Relaxed structures from a DFT study of the etch step (*CH2)SiF(CH3)2 + HF(g) + NH3(g) → *CH3 + NH3(g) + SiF2(CH3)2(g) (HF breaking the last Si-C back bond, with NH3 as the proton's relay) on α-cristobalite SiO2(101) with 4.9 single silanols per nm²

They can include metastable forms, forms that only their symmetry keeps from distorting, and reference structures, such as a clean host or a free molecule. Many lattices were held, and may come from another functional. Learned potentials proposed many of the starting structures, and made any amorphous part.

A slab (3 C, 2 F, 27 H, 1 N, 63 O and 33 Si atoms), relaxed in r2SCAN+rVV10 with the first 40 atoms held:
129
Lattice="12.8567 0 0 -2.0524 12.6918 0 0 0 27.5" pbc="T T F"
H 7.08 2.814 6
H 3.353 5.987 6
H -0.375 9.16 6
H 8.755 12.333 6
H 1.73 0.184 6.474
H 10.859 3.357 6.474
H 7.132 6.53 6.474
H 3.405 9.703 6.474
O 5.86 1.102 7.332
O 2.133 4.275 7.332
O 11.262 7.448 7.332
O 7.535 10.621 7.332
Si 6.589 2.542 7.355
Si 2.862 5.715 7.355
Si -0.866 8.888 7.355
Si 8.264 12.061 7.355
Si 2.254 0.295 7.843
O 9.267 0.518 7.773
Si 11.383 3.467 7.843
O 5.539 3.691 7.773
Si 7.656 6.64 7.843
O 1.812 6.864 7.773
Si 3.929 9.813 7.843
O 10.941 10.037 7.773
O 0 2.816 7.898
O 9.129 5.989 7.898
O 5.402 9.162 7.898
O 1.675 12.335 7.898
Si 5.232 0.017 8.345
O 2.383 1.84 8.29
Si 1.505 3.19 8.345
O 11.512 5.013 8.29
Si 10.634 6.363 8.345
O 7.785 8.186 8.29
Si 6.907 9.536 8.345
O 4.058 11.358 8.29
O 7.806 2.577 8.414
O 4.078 5.75 8.414
O 0.351 8.923 8.414
O 9.481 12.096 8.414
Si 9.107 1.723 8.84
Si 1.652 8.062 8.836
O 10.411 2.676 8.867
Si 5.379 4.894 8.851
O 6.683 5.848 8.864
O 2.95 9.022 8.864
Si 10.779 11.236 8.855
O -0.776 12.195 8.867
O 5.22 0.618 9.848
O 1.515 3.821 9.834
O 10.691 7.01 9.82
O 6.912 10.194 9.822
O 8.909 1.152 10.332
O 1.479 7.379 10.286
O 5.203 4.329 10.356
O 10.587 10.653 10.351
Si 0.945 3.621 11.327
O 9.256 5.36 11.256
Si 10.042 6.774 11.271
O 5.509 8.552 11.283
Si 6.293 9.969 11.296
Si 4.65 0.471 11.355
O 0.229 2.175 11.411
O 1.725 11.812 11.489
O 9.022 7.974 11.602
O 3.692 1.739 11.677
O -0.108 4.799 11.68
O 5.29 11.163 11.697
Si 9.477 1.357 11.828
Si 2.036 7.68 11.77
Si 5.769 4.57 11.855
Si -1.72 10.812 11.869
O 10.946 0.701 11.966
O 7.218 3.884 12.042
O 3.481 6.998 12.035
O 2.187 9.265 11.956
O -0.251 10.173 12.023
O 9.622 2.918 12.233
O 5.936 6.138 12.204
O -1.604 12.374 12.281
O 5.871 0.503 12.408
Si 12.463 1.054 12.388
O 2.157 3.736 12.394
Si 8.757 4.273 12.351
O 11.206 6.783 12.397
Si 5.008 7.458 12.367
O 7.501 9.976 12.375
Si 1.289 10.541 12.39
O 8.471 0.605 12.827
Si 3.473 2.874 12.806
Si -0.291 5.995 12.759
O 0.98 6.99 12.789
Si 8.799 9.092 12.757
Si 5.116 12.315 12.843
O 4.729 3.888 12.893
O 10.106 10.04 12.856
O -0.269 1.669 13.896
O 9.02 4.842 13.855
O 5.172 8.017 13.874
O 1.525 10.817 13.962
H 8.766 5.752 14.054
H 2.866 5.751 14.201
O 8.52 8.344 14.178
O 3.287 2.284 14.304
O -0.342 5.433 14.291
H 4.335 8.364 14.297
H 7.589 8.335 14.439
H 1.943 10.056 14.421
H 2.501 1.754 14.469
H 11.746 4.906 14.535
H 12.175 1.17 14.608
H 7.004 2.343 14.625
C 4.95 11.696 14.557
H 5.546 10.783 14.68
H 3.903 11.428 14.745
F 2.856 8.581 14.817
H 2.615 7.316 14.982
H 9.745 1.111 15.097
H 1.496 5.908 15.093
N 2.486 6.166 15.051
H 5.636 1.806 15.6
C 6.726 1.899 15.586
H 7.86 12.154 15.738
Si 7.554 0.257 15.827
H 2.981 5.778 15.849
C 9.412 0.425 15.881
H 7.021 2.599 16.373
H 9.722 0.83 16.849
F 5.059 12.386 17.27
